Computed values

Q: What does r²SCAN give for Ag2Zn4Al [R-3m]?
A: The density of states at the Fermi energy is 0.32 per eV per atom.

Q: What does r²SCAN give for Ti5TaAl2 [Pbam]?
A: The size of the Al NMR quadrupolar coupling CQ is 0.353 MHz and the Al NQR frequency ν_NQR (highest line) is 0.096 MHz.

Task: estimate the r²SCAN+rVV10 result for NaAuTe [P63/mmc].
Answer: shear modulus of elasticity 13.4 GPa, Young's modulus 36.0 GPa, Poisson ratio (ν) 0.35, crystallographic density Dx 7.48 g cm⁻³, bulk modulus −V(∂P/∂V) 27.9 GPa and AU 3.0

Task: estimate the r²SCAN+rVV10 result for RhBr2Cl [Fddd].
Answer: atomic volume 24.6 Å³ per atom